First-principles data

Formula	Case	Theory	Remark	log10(r_net / s⁻¹) per site at 150 °C, competing reactions neglected	log10(r_net / s⁻¹) per site at 250 °C, competing reactions neglected	log10(r_net / s⁻¹) per site at 350 °C, competing reactions neglected	log10(r_net / s⁻¹) per site at 450 °C, competing reactions neglected
AlN(0001) with every outermost Al atom capped, 75% by NH₂ and 25% by NH₃	reaction N-H* + Hf(MeCp)2Me(OMe) → N-Hf(MeCp)2Me* + MeOH (with that N pulled off the surface, so that the unit has no bond to the surface; Hf(MeCp)2Me(OMe) = methoxo(methyl)bis(methylcyclopentadienyl)hafnium), 1.00 nm² surface unit cell, gas-phase pressure of 10 Pa	transition-state theory on r2SCAN+rVV10	this method missed its lab check on sticking probabilities; a higher saddle may lie on the way; a product has no bond to the surface, and might desorb; the polar slab has an unscreened field; with estimated vibrations	-21.7	-17.9	-15.3	-13.4
OH-terminated amorphous Ta₂O₅ (4.7 OH nm⁻²)	reaction AcOH → OAc* + H* (by O-H scission; AcOH = acetic acid), 1.27 nm² surface unit cell, gas-phase pressure of 10 Pa	transition-state theory on r2SCAN+rVV10	this method missed its lab check on sticking probabilities; one patch of a glass that a learned potential made; the product can fall back, so it assumes a further step that takes 1 s; the slab has a lower form; with estimated vibrations	-4.1	-3.5	-4.6	-5.9